Formula	Space group	Theory	Average of the 4 shortest interatomic distances from the Y site [Å]
K₂YCoO₄	Pm, monoclinic	DFT-HSE06	2.228